[LC-ωPBE-D3(BJ)/SMD//B3LYP-D4 with no outer waters] aqueous conversion of [Co(C2H7NO)2(H2O)2]³⁺ (octahedral, singlet, ligand bound by 2 alcohol OH and 2 amine N, protonated at coordinated alcohol O ×2) to [Co(C2H7NO)2(H2O)3]³⁺ (octahedral, quintet, ligand bound by 1 alcohol O, 1 alcohol OH and 1 amine N, protonated at amine N and coordinated alcohol O), balanced by liquid water; ligand, in any protonation state: ethanolamine (remark: not checked against measurements): standard-state Gibbs free energy change (25 °C) = 61.0 kJ/mol
[PBE0-D3(BJ)/SMD//B3LYP-D4 with no outer waters] the aqueous conversion of [Mg(C4H5O6)(H2O)5]⁺ (octahedral, singlet, ligand bound by 1 carboxyl O, protonated at alcohol O ×2 and carboxyl O) to [Mg(C4H5O6)(H2O)3]⁺ (octahedral, singlet, ligand bound by 1 alcohol OH and 2 carboxyl O, protonated at alcohol O, carboxyl O and coordinated alcohol O), balanced by liquid water; ligand, in any protonation state: L-tartrate (remark: not checked against measurements): standard-state Gibbs free energy change (25 °C) = 1.2 kJ/mol
[r2SCAN-D4/SMD//B3LYP-D4 with no outer waters] the aqueous conversion of [TaO(C2H4NO2)2(OH)2]⁻ (pentagonal bipyramidal, singlet, ligand bound by 2 amine N and 2 carboxyl O) to [TaO(C2H4NO2)(C2H5NO2)(OH)3]⁻ (octahedral, singlet, ligand bound by 2 carboxyl O, protonated at amine N), balanced by liquid water; ligand, in any protonation state: glycinate (remark: not checked against measurements): standard-state Gibbs free energy change (25 °C) = 10.2 kJ/mol
[r2SCAN-D4/SMD//B3LYP-D4 with no outer waters] aqueous conversion of [ScF3(OH)(H2O)2]⁻ (distorted octahedral, singlet) to [ScF3(OH)]⁻ (tetrahedral, singlet), balanced by liquid water (remark: not checked against measurements): standard-state Gibbs free energy change (25 °C) = 10.8 kJ/mol
[ωB97M-V/SMD//B3LYP-D4 with no outer waters] the aqueous conversion of [Ta(C6H5O3)(OH)4] (distorted octahedral, singlet, ligand bound by 1 carbonyl O and 1 phenolic O) to [Ta(C6H5O3)(OH)4(H2O)] (octahedral, singlet, ligand bound by 1 phenolic O), balanced by liquid water; ligand, in any protonation state: maltolate (remark: not checked against measurements): standard-state Gibbs free energy change (25 °C) = 26.5 kJ/mol
[PBE0-D3(BJ)/SMD//B3LYP-D4 with no outer waters] aqueous conversion of [MoO2(C6H4O2)(C6H5O2)(H2O)]⁻ (distorted octahedral, singlet, ligand bound by 3 phenolic O, protonated at phenolic O) to [MoO(C6H4O2)2(OH)]⁻ (octahedral, singlet, ligand bound by 4 phenolic O), balanced by liquid water; ligand, in any protonation state: catecholate (remark: not checked against measurements): standard-state Gibbs free energy change (25 °C) = 4.1 kJ/mol
[PBE0-D3(BJ)/SMD//B3LYP-D4 with no outer waters] the aqueous conversion of [Ti(C6H4O2)2(OH)2]²⁻ (distorted octahedral, singlet, ligand bound by 4 phenolic O) to [TiO(C6H4O2)2]²⁻ (square pyramidal, singlet, ligand bound by 4 phenolic O), balanced by liquid water; ligand, in any protonation state: catecholate (remark: not checked against measurements): standard-state Gibbs free energy change (25 °C) = 10.5 kJ/mol
[ωB97M-V/SMD//B3LYP-D4 with no outer waters] aqueous conversion of [Mo(HPO4)(H2O)5]⁺ (octahedral, quartet, ligand bound by 1 phosphoryl O, protonated at phosphoryl O) to [Mo(HPO4)(H2O)4]⁺ (octahedral, quartet, ligand bound by 2 phosphoryl O, protonated at phosphoryl O), balanced by liquid water; ligand, in any protonation state: phosphate (remark: not checked against measurements): standard-state Gibbs free energy change (25 °C) = 10.3 kJ/mol
[r2SCAN-D4/SMD//B3LYP-D4 with no outer waters] aqueous conversion of [Pt(C2H7NO)2]²⁺ (square planar, singlet, ligand bound by 2 alcohol OH and 2 amine N, protonated at coordinated alcohol O ×2) to [Pt(C2H7NO)2(H2O)2]²⁺ (square planar, singlet, ligand bound by 2 amine N, protonated at alcohol O ×2), balanced by liquid water; ligand, in any protonation state: ethanolamine (remark: not checked against measurements): standard-state Gibbs free energy change (25 °C) = 14.8 kJ/mol
[ωB97M-V/SMD//B3LYP-D4 with 12 explicit outer waters and a learned potential's vibrations] aqueous conversion of [BaF(H2O)7]⁺ (square antiprismatic, singlet) to [BaF(H2O)6]⁺ (pentagonal bipyramidal, singlet), balanced by liquid water (remark: not checked against measurements; unsure by about 10 kJ/mol): standard-state Gibbs free energy change (25 °C) = 18.0 kJ/mol
[r2SCAN-D4/SMD//B3LYP-D4 with no outer waters] the aqueous conversion of [Pb(HSO4)(H2O)5]⁺ (roughly octahedral, singlet, ligand bound by 1 sulfuryl O, protonated at sulfuryl O) to [Pb(HSO4)(H2O)4]⁺ (square pyramidal, singlet, ligand bound by 1 sulfuryl O, protonated at sulfuryl O), balanced by liquid water; ligand, in any protonation state: sulfate (remark: not checked against measurements): standard-state Gibbs free energy change (25 °C) = -11.4 kJ/mol
[LC-ωPBE-D3(BJ)/SMD//B3LYP-D4 with no outer waters] the aqueous conversion of [Sc(C10H12N2O8)(H2O)]⁻ (distorted pentagonal bipyramidal, singlet, ligand bound by 2 amine N and 4 carboxyl O) to [Sc(C10H12N2O8)(H2O)2]⁻ (dodecahedral, singlet, ligand bound by 2 amine N and 4 carboxyl O), balanced by liquid water; ligand, in any protonation state: ethylenediaminetetraacetate (remark: not checked against measurements): standard-state Gibbs free energy change (25 °C) = 12.8 kJ/mol
[LC-ωPBE-D3(BJ)/SMD//B3LYP-D4 with no outer waters] the aqueous conversion of [Mn(C2O4)2(H2O)2]²⁻ (distorted octahedral, sextet, ligand bound by 4 carboxyl O) to [Mn(C2O4)2(H2O)]²⁻ (trigonal bipyramidal, sextet, ligand bound by 4 carboxyl O), balanced by liquid water; ligand, in any protonation state: oxalate (remark: not checked against measurements): standard-state Gibbs free energy change (25 °C) = -3.2 kJ/mol
[ωB97M-V/SMD//B3LYP-D4 with 12 explicit outer waters and a learned potential's vibrations] the aqueous conversion of [Ce(C4H2O4)(H2O)8]⁺ (capped square antiprismatic, doublet, ligand bound by 1 carboxyl O) to [Ce(C4H2O4)(H2O)6]⁺ (dodecahedral, doublet, ligand bound by 2 carboxyl O), balanced by liquid water; ligand, in any protonation state: maleate (remark: not checked against measurements; unsure by about 10 kJ/mol): standard-state Gibbs free energy change (25 °C) = 2.0 kJ/mol
[PBE0-D3(BJ)/SMD//B3LYP-D4 with no outer waters] the aqueous conversion of [VO(C3H3O4)(C3H4O4)(OH)]⁺ (distorted octahedral, singlet, ligand bound by 4 carboxyl O, protonated at carboxyl O ×3) to [VO(C3H3O4)(C3H4O4)(OH)(H2O)2]⁺ (octahedral, singlet, ligand bound by 2 carboxyl O, protonated at carboxyl O ×3), balanced by liquid water; ligand, in any protonation state: malonate (remark: not checked against measurements): standard-state Gibbs free energy change (25 °C) = 9.2 kJ/mol
[LC-ωPBE-D3(BJ)/SMD//B3LYP-D4 with no outer waters] aqueous conversion of [Mn(C6H5O2)(H2O)4]⁺ (octahedral, sextet, ligand bound by 1 phenolic O and 1 phenolic OH, protonated at coordinated phenolic O) to [Mn(C6H5O2)(H2O)5]⁺ (octahedral, sextet, ligand bound by 1 phenolic O, protonated at phenolic O), balanced by liquid water; ligand, in any protonation state: catecholate (remark: not checked against measurements): standard-state Gibbs free energy change (25 °C) = 24.9 kJ/mol
[r2SCAN-D4/SMD//B3LYP-D4 with no outer waters] aqueous conversion of [Sn(NO3)(OH)(H2O)] (roughly pyramidal, with the ion at the apex, singlet, ligand bound by 2 O) to [Sn(NO3)(OH)(H2O)3] (square pyramidal, singlet, ligand bound by 1 O), balanced by liquid water; ligand, in any protonation state: nitrate (remark: not checked against measurements): standard-state Gibbs free energy change (25 °C) = 18.4 kJ/mol
[LC-ωPBE-D3(BJ)/SMD//B3LYP-D4 with no outer waters] the aqueous conversion of [Zn(C4H13N3)(H2O)3]²⁺ (octahedral, singlet, ligand bound by 3 amine N) to [Zn(C4H13N3)(H2O)2]²⁺ (trigonal bipyramidal, singlet, ligand bound by 3 amine N), balanced by liquid water; ligand, in any protonation state: diethylenetriamine (remark: not checked against measurements): standard-state Gibbs free energy change (25 °C) = -16.8 kJ/mol
[ωB97M-V/SMD//B3LYP-D4 with no outer waters] the aqueous conversion of [Ce(C6H15NO3)(H2O)5]³⁺ (capped square antiprismatic, doublet, ligand bound by 3 alcohol OH and 1 amine N, protonated at coordinated alcohol O ×3) to [Ce(C6H15NO3)(H2O)6]³⁺ (bicapped square antiprismatic, doublet, ligand bound by 3 alcohol OH and 1 amine N, protonated at coordinated alcohol O ×3), balanced by liquid water; ligand, in any protonation state: triethanolamine (remark: not checked against measurements): standard-state Gibbs free energy change (25 °C) = 14.8 kJ/mol
[r2SCAN-D4/SMD//B3LYP-D4 with no outer waters] aqueous conversion of [Zr(C2H3O2)(OH)2(H2O)5]⁺ (dodecahedral, singlet, ligand bound by 1 carboxyl O) to [Zr(C2H3O2)(OH)2(H2O)4]⁺ (dodecahedral, singlet, ligand bound by 2 carboxyl O), balanced by liquid water; ligand, in any protonation state: acetate (remark: not checked against measurements): standard-state Gibbs free energy change (25 °C) = -13.3 kJ/mol
[r2SCAN-D4/SMD//B3LYP-D4 with no outer waters] the aqueous conversion of [Cu(C4H4O5)(H2O)3]⁻ (roughly seesaw, singlet, ligand bound by 1 carboxyl O, protonated at alcohol O) to [Cu(C4H4O5)(H2O)2]⁻ (T-shaped, singlet, ligand bound by 1 carboxyl O, protonated at alcohol O), balanced by liquid water; ligand, in any protonation state: L-malate (remark: not checked against measurements): standard-state Gibbs free energy change (25 °C) = 8.5 kJ/mol
[ωB97M-V/SMD//B3LYP-D4 with 12 explicit outer waters and a learned potential's vibrations] aqueous conversion of [Te(HO2)2(OH)2(H2O)] (square pyramidal, singlet, ligand bound by 2 O, protonated at O ×2) to [Te(HO2)2(OH)2] (seesaw, singlet, ligand bound by 2 O, protonated at O ×2), balanced by liquid water; ligand, in any protonation state: peroxide (remark: not checked against measurements; unsure by about 10 kJ/mol): standard-state Gibbs free energy change (25 °C) = 0.0 kJ/mol
[LC-ωPBE-D3(BJ)/SMD//B3LYP-D4 with no outer waters] aqueous conversion of [Cd(CH2N5)(OH)(H2O)4] (distorted octahedral, singlet, ligand bound by 1 ring N) to [Cd(CH2N5)(OH)(H2O)2] (tetrahedral, singlet, ligand bound by 1 ring N), balanced by liquid water; ligand, in any protonation state: 5-aminotetrazolate (remark: not checked against measurements): standard-state Gibbs free energy change (25 °C) = -7.4 kJ/mol
[ωB97M-V/SMD//B3LYP-D4 with no outer waters] aqueous conversion of [Y(SO4)2(H2O)7]⁻ (capped square antiprismatic, singlet, ligand bound by 2 sulfuryl O) to [Y(SO4)2(H2O)6]⁻ (dodecahedral, singlet, ligand bound by 2 sulfuryl O), balanced by liquid water; ligand, in any protonation state: sulfate (remark: not checked against measurements): standard-state Gibbs free energy change (25 °C) = -4.1 kJ/mol
[ωB97M-V/SMD//B3LYP-D4 with no outer waters] aqueous conversion of [Ce(SO4)(H2O)7]²⁺ (tricapped trigonal prismatic, singlet, ligand bound by 2 sulfuryl O) to [Ce(SO4)(H2O)7]²⁺ (square antiprismatic, singlet, ligand bound by 1 sulfuryl O), ligand, in any protonation state: sulfate (remark: not checked against measurements): standard-state Gibbs free energy change (25 °C) = 3.5 kJ/mol
[LC-ωPBE-D3(BJ)/SMD//B3LYP-D4 with no outer waters] aqueous conversion of [Sc(C2H4NO2)2(H2O)3]⁺ (capped octahedral, singlet, ligand bound by 2 amine N and 2 carboxyl O) to [Sc(C2H4NO2)(C2H5NO2)(OH)(H2O)2]⁺ (pentagonal bipyramidal, singlet, ligand bound by 1 amine N and 3 carboxyl O, protonated at amine N), balanced by liquid water; ligand, in any protonation state: glycinate (remark: not checked against measurements): standard-state Gibbs free energy change (25 °C) = 4.2 kJ/mol
[ωB97M-V/SMD//B3LYP-D4 with 12 explicit outer waters and a learned potential's vibrations] aqueous conversion of [La(C2O4)(OH)(H2O)5] (dodecahedral, singlet, ligand bound by 2 carboxyl O) to [La(C2O4)(OH)(H2O)4] (capped octahedral, singlet, ligand bound by 2 carboxyl O), balanced by liquid water; ligand, in any protonation state: oxalate (remark: not checked against measurements; unsure by about 10 kJ/mol): standard-state Gibbs free energy change (25 °C) = 26.0 kJ/mol
[r2SCAN-D4/SMD//B3LYP-D4 with no outer waters] the aqueous conversion of [Zr(C2H4NO2)(OH)(H2O)4]²⁺ (pentagonal bipyramidal, singlet, ligand bound by 1 O on N and 1 carbonyl O, protonated at amide N) to [Zr(C2H4NO2)(OH)(H2O)5]²⁺ (dodecahedral, singlet, ligand bound by 1 O on N and 1 carbonyl O, protonated at amide N), balanced by liquid water; ligand, in any protonation state: acetohydroxamate (remark: not checked against measurements): standard-state Gibbs free energy change (25 °C) = 18.0 kJ/mol
[ωB97M-V/SMD//B3LYP-D4 with no outer waters] the aqueous conversion of [Mg(C2H5O7P2)(H2O)4]⁻ (octahedral, singlet, ligand bound by 2 phosphoryl O, protonated at alcohol O and phosphoryl O) to [Mg(C2H5O7P2)(H2O)4]⁻ (octahedral, singlet, ligand bound by 1 alcohol OH and 1 phosphoryl O, protonated at coordinated alcohol O and phosphoryl O), ligand, in any protonation state: 1-hydroxyethane-1,1-diphosphonate (remark: not checked against measurements): standard-state Gibbs free energy change (25 °C) = 10.6 kJ/mol
[PBE0-D3(BJ)/SMD//B3LYP-D4 with no outer waters] aqueous conversion of [La(C2H4NO2)2(H2O)5]⁺ (capped square antiprismatic, singlet, ligand bound by 2 amine N and 2 carboxyl O) to [La(C2H4NO2)2(H2O)6]⁺ (capped square antiprismatic, singlet, ligand bound by 1 amine N and 2 carboxyl O), balanced by liquid water; ligand, in any protonation state: glycinate (remark: not checked against measurements): standard-state Gibbs free energy change (25 °C) = 13.0 kJ/mol
[ωB97M-V/SMD//B3LYP-D4 with no outer waters] aqueous conversion of [RuO2(C4H4O6)(H2O)] (trigonal bipyramidal, triplet, ligand bound by 1 alcohol O and 1 carboxyl O, protonated at alcohol O and carboxyl O) to [RuO(C4H5O6)(OH)3] (square pyramidal, singlet, ligand bound by 1 alcohol O, protonated at alcohol O and carboxyl O ×2), balanced by liquid water; ligand, in any protonation state: L-tartrate (remark: not checked against measurements): standard-state Gibbs free energy change (25 °C) = 12.9 kJ/mol
[r2SCAN-D4/SMD//B3LYP-D4 with no outer waters] aqueous conversion of [Co(C4H5NO4)(H2O)3] (octahedral, quartet, ligand bound by 1 amine N and 2 carboxyl O) to [Co(C4H5NO4)(H2O)2] (square pyramidal, quartet, ligand bound by 1 amine N and 2 carboxyl O), balanced by liquid water; ligand, in any protonation state: L-aspartate (remark: not checked against measurements): standard-state Gibbs free energy change (25 °C) = 19.4 kJ/mol